DFT results

When a neutral vacant N site (next to 2 In and 4 Sc) in Sc2InN3 (C2/m) (36-atom supercell, referenced to the pure elements) is calculated with DFT (PBE) (remark: doubtful: it includes the strain energy of another functional's geometry), the E_f is 2.4 eV.

We ran DFT (PBE) on a neutral O interstitial in rocksalt LaAs (Fm-3m) (32-atom simulation cell) and found that its largest displacement magnitude among host-lattice atoms is 0.326 Å.